DFT results

Q: What does r2SCAN meta-GGA give for a Zn atom (bonded to 5 O; 3.93 Å from the defect) at an O vacancy holding one H (charge +1; as H on metal; the missing O was bonded to 2 In, 1 Ga and 1 Zn; nearest metals Ga at 1.8 Å, Zn at 2.0 Å, In at 2.5 Å, In at 3.1 Å and In at 3.7 Å) in reduced-density amorphous InGaZnO4 (ρ = 5.24 g cm⁻³) (remark: such values missed their lab check; a learned potential made the glass)?
A: The ⁶⁷Zn NQCC (C_Q) is 5.8 MHz and the quadrupole asymmetry parameter η is 0.61.